DFT results

Crystal	System	Method	Remark	Onset of the O K-edge absorption (where the cross-section reaches 0.25 Mb) [eV]	Centroid of the O K-edge absorption (over 528 to 548 eV) [eV]	Peak energy of the O K-edge absorption (1st of 2 peaks) [eV]	Peak energy of the O K-edge absorption (2nd of 2 peaks) [eV]
amorphous form of InGaZnO4	O atom (neighbours Ga at 1.87 Å (which has 4 O), Ga at 1.92 Å (5 O), In at 2.09 Å (5 O); 2.91 Å from the defect) at an O vacancy (charge 0; the missing O was bonded to 2 In and 1 Ga; nearest metals In at 1.4 Å, Ga at 1.7 Å, In at 2.2 Å, Ga at 3.7 Å and Ga at 3.7 Å), 1 eV broadening, energies calibrated against the measured ZnO peak	r2SCAN with a full core hole	such values missed their lab check; a learned potential made the glass	531.57	538.49	535.6	541.8